crystal	case	theory	remark	anisotropic component (A∥ − A_iso)/2 of the ⁹¹Zr hyperfine tensor [MHz]
monoclinic zirconia	V(Zr)–V(O) center, charge -1, spin 1/2, on the O site with 3 Zr at a mean 2.09 Å, about C1 symmetry, nucleus: Zr with 7 O at 2.06 to 2.26 Å, 2.22 Å from the atom with the most spin	DFT-HSE06	this charge is never the stable one; the isotropic part lacks core polarization	0.28